Calculated properties

formula, space group, case, method, tensile surface stress τ averaged over in-plane directions [N/m]
Fe5Ga2Si (100), I4/mmm, "Fe5Ga2Si-terminated, with Fe5Ga2Si beneath", r²SCAN, 2.4